rhombohedral Zr₂Al₂Si₂C₅ [R3̄m], neutral silicon-on-zirconium antisite defect, 33 atoms per supercell by LAK -> electronic density of states near the Fermi level (within about 0.4 eV) 0.141 states/eV per atom
trigonal V₂SnO₆ [P3̄1m], neutral interstitial tin, 27-atom simulation cell, with respect to the elemental phases by AM05 (remark: doubtful: it includes the strain energy of another functional's geometry) -> E_f 6.7 eV
tetragonal SrMgGaGe₂(100) surface [I4̄m2], thickness t = 6.5 Å by r²SCAN -> E_vac − E_F 3.8 eV
monoclinic Nb₃WMo₆(100) surface [P2₁/m], thickness t = 15.0 Å by r2SCAN+SOC -> E_vac − E_F 3.6 eV
tetragonal ScHfZr₂ [P4/mmm], neutral scandium vacancy, 32 atoms per supercell by r²SCAN -> average nearest-neighbor outward relaxation at the defect site 0.006 Å, maximum host-atom displacement Δr_max 0.049 Å
orthorhombic Sc₃RhGaAl₂Sn₂(010) surface [Amm2], thickness t = 6.0 Å by HSE06 -> calculated band gap 0.0 eV
rhombohedral KRb₂TiCl₆ [R3̄] by HISS -> magnetic moment 0.1 μB per atom
rhombohedral SnZnSSe [R3m], 2D slab, 1-layer slab by LDA -> harmonic mean of the directional hole effective masses 1.940 m0
wurtsalt ZnZrN₂(112̄0) surface, thickness t = 8.2 Å by HSE06 -> ionisation energy 4.9 eV
MgScPt [P-62m], (10-10) surface, 6.1 Å film by r²SCAN -> E_vac − E_F 3.6 eV
tetragonal ScRhPtIn(100) surface [I4̄m2], thickness t = 8.5 Å by optB88-vdW (remark: doubtful: it includes the strain energy of another functional's geometry) -> specific surface energy 1.5 J m⁻²
rhombohedral Pt₃NiCuAl₃ [R3], lithium-for-nickel substitution, 1/4 substitution by HSE06 -> substitution energy 0.0 eV